Compound  Space group  Case  Functional  Remark  Result
Nb2CrB2  P4/mbm  (201) surface, ending in B over Nb  DFT-r2SCAN  -  isotropic part of the surface stress tensor (positive for tension) 1.9 N/m
Sr6Al7O16F  I-42d, No. 122  Li_{Sr}, position 8d, fractional coordinates 0.64, 0.25, 0.12, growth limit with the lowest E_form for this defect  r²SCAN with HSE06 band edges  further charges may be stable  ΔHf (EF = E_VBM + Eg/2) 1.40 eV
yttrium tin fluoride YSnF7  P21/c, No. 14  F_{i}  r²SCAN with HSE06 band edges  -  transition level ε(+/0) measured from the VBM 1.06 eV; donor ionization energy (+/0) 6.61 eV; acceptor ionization energy (0/-) 2.17 eV; transition level ε(0/-) measured down from the CBM 5.49 eV
antiperovskite Ca3BiN  -  Te_{Bi}  DFT-HSE06  -  transition level ε(+/0) measured from the VBM 1.05 eV; donor ionization energy (+/0) 0.00 eV